cubic Sc3GeN (Pm-3m, no. 221) by N12 → isotropic Poisson ratio (VRH) 0.215, vL (polycrystal) 7.237 km/s, transverse acoustic velocity vT in polycrystalline form 4.359 km/s, Debye temperature from elastic constants 571.6 K
monoclinic BiIn2LuTe4 (P2/m, no. 10) by PBEsol → isotropic Poisson ratio (VRH) 0.261, vL (polycrystal) 2.928 km/s, transverse acoustic velocity vT in polycrystalline form 1.665 km/s, Debye temperature from elastic constants 173.8 K